DFT results

Within LAK on r2SCAN geometries, an In atom (bonded to 5 O; 3.55 Å from the defect) at an O vacancy holding one H (charge -1; as H on metal; the missing O was bonded to 2 In, 1 Ga and 1 Zn; nearest metals In at 2.1 Å, Ga at 2.1 Å, Zn at 2.2 Å, In at 2.3 Å and Zn at 3.3 Å) in amorphous-phase InGaZnO4 (remark: such values missed their lab check, which had only other elements; a learned potential made the glass; it may ionize in a larger cell; metals trap two of the electrons, and in HSE06 such forms are almost never as stable as charge +1; the sign means little, as η is near 1) is found to have a quadrupole coupling C_Q of ¹¹⁵In of 211 MHz.